Computed values

Q: What does HSE06 give for Pb5S2Se2Te (C2/m) (-1.5% uniaxial strain along [010])?
A: The longest distance from S to its first shell of neighbours is 3.110 Å and the mean transverse strain is 0.118 %.

Task: estimate the r²SCAN result for Pb₄SSe₂Te (F222) (+3% (110) biaxial strain).
Answer: longest distance from S to its first shell of neighbours 3.137 Å and strain normal to the (110) plane -2.130 %

Q: What does r2SCAN+D3(BJ) give for WTiSSe₃ (C2/m) (at a pressure of 1 GPa)?
A: The longest distance from S to its first shell of neighbours is 2.489 Å and the change in volume is -2.248 %.

Q: What does r2SCAN+rVV10 give for Mo₃Se₂S₂Te₂ (Cm) (at a pressure of 1.5 GPa)?
A: The longest distance from S to its first shell of neighbours is 2.423 Å and the change in volume is -3.366 %.